DFT results

| Compound | Symmetry | System | Method | Remark | Result |
|---|---|---|---|---|---|
| W (110), bare | - | MoF6 adsorbed on a full inhibitor layer of pyridine (bound by pyridine → C5H4N* + ½ H2; 4.7 per nm²), 1.48 nm² of surface per supercell | transition-state theory on r2SCAN+rVV10 | not checked against measurements; each molecule is taken to wait as the bound ion; the adsorbed precursor is ionized, so this holds only at about one per cell; with estimated vibrations | Arrhenius activation energy of molecular desorption (400 °C) 2.02 eV; log10 of the prefactor of molecular desorption in s⁻¹ (400 °C) 15.3; log10 of the rate constant of molecular desorption in s⁻¹ (250 °C) -4.2; log10 of the rate constant of molecular desorption in s⁻¹ (400 °C) 0.2; log10 of the rate constant of molecular desorption in s⁻¹ (550 °C) 2.9 |
| N dangling bond (backed by two Si and one Ga) near the interface of Si3N4 on the polar faces of GaN | - | interface 1 between GaN (Ga face, (0001)) and amorphous Si3N4, 1.4 Å into the Si3N4 | hybrid DFT (HSE06) | one site in one model; shallow levels aren't counted | stable charge with the Fermi level at the VBM of GaN 0.00 e; stable charge with the Fermi level at the CBM of GaN -1 e |
| wurtzite Al0.67Sc0.33N with 4.17% Mg and 4.17% Si on the cation sublattice | - | fully relaxed, single Al28Sc16Si2Mg2N48 SQS, single domain | DFT (LDA) | the same calculation in r2SCAN+rVV10 missed its lab check | piezoelectric constant d33 34.1 pm/V; piezoelectric constant d31 -12.1 pm/V; piezoelectric constant d15 -2.8 pm/V; piezoelectric constant d33,f of a clamped film (along c) 15.43 pm/V |
| non-crystalline HfO2 with 6.7 surface OH groups per square nanometer | - | dimethylbis(methylcyclopentadienyl)hafnium adsorbed on a full inhibitor layer of acetic acid (bound by AcOH + OH* → C2H3O2* + H2O; 6.7 per nm²), 1.19 nm² of surface per supercell | optB88-vdW//r2SCAN+rVV10 | not checked against measurements; one patch of a glass that a learned potential made | molecular adsorption energy (negative if bound) -1.09 eV |
| Ca⁺ + OH dissociation channel of gaseous Ca(OH)⁺ | - | - | ωB97M-V//ωB97X-D3(BJ) | not checked against measurements | dissociation energy at 0 K 4.68 eV |
| beta-Si3N4 | - | substitutional Zn impurity at the Si site, total magnetization (μB): 1 for q = -1, 0 for q = -2 | DFT (r2SCAN) | from an extrapolated curve; such values missed their lab check | relaxation energy (charge -1, from the geometry of charge -2) 0.49 eV; Huang Rhys factor (charge -1, from the geometry of charge -2) 6.3 |
| low-density a-InGaZnO4 model with ρ = 5.53 g·cm⁻³ | - | O atom (neighbours Ga at 1.88 Å (which has 4 O), Zn at 2.00 Å (4 O), In at 2.15 Å (6 O); 3.93 Å from the defect) at an O vacancy holding two H (charge 0; as two H on metals; the missing O was bonded to 1 Ga and 2 Zn; nearest metals Zn at 1.7 Å, Ga at 2.2 Å, Zn at 2.6 Å, Zn at 3.3 Å and Ga at 3.7 Å) | HSE06 ΔSCF on r2SCAN geometries | not checked against measurements; a learned potential made the glass; includes a lasting rearrangement of the glass | core-level O 1s binding-energy shift (relative to its element's mean in the defect-free film) -0.49 eV |
| bare (111)-oriented copper surface | - | Si atom (bonded to N and 3 C) of intact adsorbed SiMe3(NMe2), surface coverage 1.14 nm⁻² | r2SCAN+rVV10 | - | bond length Si-N 1.80 Å; shortest bond length Si-C 1.86 Å; longest bond length Si-C 1.88 Å; height above the adsorbate-free surface's top heavy atom 3.5 Å |
| cubic Rh | Fm-3m | I–vacancy complex, vacancy creation plus I insertion from an I2 gas reservoir, I–Rh coordination number 12 | RPBE on rescaled r2SCAN geometries | not checked against measurements | solution energy (without zero-point energy) 2.62 eV; solution energy (with zero-point energy from r2SCAN) 2.64 eV |
| 1T-PtSe2 monolayer, free-standing, with adjacent upper-face and lower-face Se vacancies at minimum separation and one In atom | - | at its adsorption site | r2SCAN+rVV10 | this method missed its lab check | distance from the sheet's mid-plane 2.31 Å |
| tetragonal MoSi2 | I4/mmm | off-center N on the Si site | DFT-PBEsol | not checked against measurements | formation energy relative to that of N's most stable site (extreme Mo-rich limit, where a native defect costs no energy) 0.00 eV; formation energy relative to that of N's most stable site (extreme Si-rich limit, where a native defect costs no energy) 3.98 eV; formation energy relative to that of N's most stable site (chemical potentials midway between their two extremes) 0.24 eV |
| wurtzite GaN | P63mc | interstitial O, charge state -2, free-carrier scattering neglected, defect concentration 1 × 10²⁰ cm⁻³, T = 300 K, RTA | HSE06 (partly with r2SCAN force constants) + T-matrix and Boltzmann transport | the same calculation in r2SCAN missed its lab check on dopants that give free carriers; the defect's scattering is probably a little low | phonon frequency (below which 50% of the heat is carried) 1.9 THz; phonon mean free path (below which 50% of the heat is carried) 890 nm |
| amorphous In-Ga-Zn oxide (In:Ga:Zn = 1:1:4) | - | O atom (neighbours Zn at 1.95 Å (which has 4 O), In at 2.11 Å (5 O), In at 2.18 Å (5 O), Zn at 2.21 Å (5 O); 2.82 Å from the defect) at an O vacancy (charge +2; the missing O was bonded to 1 In and 3 Zn; nearest metals Zn at 2.4 Å, Zn at 2.4 Å, Zn at 2.4 Å, In at 2.6 Å and Zn at 3.1 Å), 1 eV broadening, energy scale calibrated to ZnO's measured peak | r2SCAN with half a core hole | not checked against measurements; a learned potential made the glass; includes a lasting rearrangement of the glass | peak cross-section of the O K-edge absorption (1st of 4 peaks) 0.86 Mb; peak cross-section of the O K-edge absorption (2nd of 4 peaks) 1.14 Mb; peak cross-section of the O K-edge absorption (3rd of 4 peaks) 0.44 Mb; peak cross-section of the O K-edge absorption (4th of 4 peaks) 0.50 Mb |
| reactant complex of the gas-phase reaction Al(CH3CH(CH3)O)(CH3)2 + Si(OH)2(OSiH3)2 → Al(OSi(OH)(OSiH3)2)(CH3)2 + CH3CH(CH3)OH | - | singlet; second reactant: a molecular model of a geminal silanol; surface modeled: silica | ωB97X-D3(BJ) | - | entropy at 298 K and 1 bar relative to the separated reactants -229.1 J/(mol K); Al-O distance (additional bond between the two reactants) 1.99 Å; Al-O Mayer bond order (additional bond between the two reactants) 0.47; total Hirshfeld charge on the first reactant's atoms -0.12 e |
| CHCHCHCH* → CHCHCHC* + H* on the Si-terminated C54-TiSi2(111) surface | - | - | r2SCAN+rVV10//rev-vdW-DF2 | the same calculation in rev-vdW-DF2 missed its lab check | activation barrier from the adsorbed reactant 1.14 eV |
| the gas-phase reaction ReBr6 → ReBr5 + Br | - | - | a collision-limit estimate on ωB97M-V//PBE0-D3(BJ) | not checked against measurements; unsure, as CCSD(T) disagrees; spin-orbit coupling is treated only roughly; at the collision or kT/h limit | log10 of an upper bound on the high-pressure rate constant in s⁻¹ (200 °C) 13.0; log10 of an upper bound on the high-pressure rate constant in s⁻¹ (300 °C) 13.1; log10 of an upper bound on the high-pressure rate constant in s⁻¹ (400 °C) 13.1 |
| Rh–Ir pair (neutral atoms, isolated) | - | head-on impact, CM-frame energies, lowest electronic state obtained | scalar-relativistic PBE0 | not checked against measurements; lacks spin-orbit coupling, which matters here | distance of closest approach (at 1 eV) 1.787 Å; distance of closest approach (at 3 eV) 1.721 Å; distance of closest approach (at 10 eV) 1.589 Å; distance of closest approach (at 30 eV) 1.408 Å; distance of closest approach (at 100 eV) 1.176 Å |
| gas-phase reaction [InH2I]2 → 2 InH2I | - | - | a collision-limit estimate on PBE0-D3(BJ) | not checked against measurements | log10 of an upper bound on the high-pressure rate constant in s⁻¹ (200 °C) 5.6; log10 of an upper bound on the high-pressure rate constant in s⁻¹ (300 °C) 7.8; log10 of an upper bound on the high-pressure rate constant in s⁻¹ (400 °C) 9.3 |
| amorphous MoO3 with an OH density of 4.1 nm⁻², as a model of native Mo oxide | - | reaction O-H* + Hf(NMe2)4 → O-Hf(NMe2)3* + HNMe2 (Hf(NMe2)4 = tetrakis(dimethylamido)hafnium) at a full inhibitor layer of ethanol (bound by EtOH + OH* → C2H5O* + H2O; 3.4 per nm²), 1.46 nm² supercell, gas pressure 10 Pa | transition-state theory on optB88-vdW//r2SCAN+rVV10 | not checked against measurements; from a constrained structure, not a true saddle; its electronic state is in doubt; may be too low, as electrons probably enter the slab's coarsely sampled conduction band; one patch of a glass that a learned potential made; with estimated vibrations | log10 of the rate constant of the reaction from the adsorbed state in s⁻¹ (250 °C) 7.5 |
| reaction AlH(Cp)* → AlH* + (Cp)* on Al/Ir-terminated IrAl(110) | - | - | RPBE//rev-vdW-DF2 | only an estimate, as no saddle converged | activation barrier from the adsorbed reactant 0.74 eV |
| Si0.5Ge0.5(100)-(2×1):H (one H per dimer atom) | - | etch step (*Ge)2(*GeH)Si(OH) + H2O(g) → (*Ge)2Si(OH)2 + *GeH2 (H2O breaking the Si-Ge dimer bond), site: Si, initial bonds: O 1.66 Å, Ge 2.39 Å, Ge 2.39 Å, Ge 2.46 Å, bond broken: 2.46 Å, cell area: 1.22 nm² | RPBE//r2SCAN+rVV10 | r2SCAN+rVV10 missed its lab check on barriers; one random arrangement of the alloy | activation barrier (from the adsorbed state) 1.44 eV; transition-state energy (relative to the separated reactants) 1.26 eV; reverse barrier 1.58 eV |
| alpha-Al2O3 | R-3c | Cu on Al's site, charge -2, Cu relaxed off the site | DFT-PBEsol | - | distance from Cu to O (the 3 nearest O among the neighbors of Cu and of its starting site) 1.91 Å; stretching force constant between Cu and O (the 3 nearest O among the neighbors of Cu and of its starting site) 8.2 eV/Å²; distance from Cu to O (the 4th to 6th nearest O among the neighbors of Cu and of its starting site) 2.54 Å; stretching force constant between Cu and O (the 4th to 6th nearest O among the neighbors of Cu and of its starting site) 0.5 eV/Å² |
| Si–Cu pair (neutral atoms, isolated) | - | lowest-energy state found, classical scattering from the repulsive branch, as a function of c.m. collision energy | scalar-relativistic CCSD(T) | not checked against measurements | momentum-transfer cross section (at 100 eV) 2.85 Å²; momentum-transfer cross section (at 300 eV) 1.75 Å²; momentum-transfer cross section (at 1000 eV) 0.879 Å²; momentum-transfer cross section (at 3000 eV) 0.408 Å² |
| a Si dangling bond (backed by one Ge, one O and one Si) near the interface of HfO2/SiO2 on Si0.5Ge0.5(001) strained to Si | - | 0.6 Å into the Si0.5Ge0.5 from interface 1, the upper (001) face of Si0.5Ge0.5 against SiO2 | hybrid DFT (HSE06) | one site in one model | net spin moment (charge state 0) 1 μB; length of the Si atom's shortest bond, to O (charge state 0) 1.661 Å; intrinsic atomic orbital (IAO) charge of the Si atom (charge state 0) 0.54 e; largest Hirshfeld spin of one atom, on Si (charge state 0) 0.55 μB |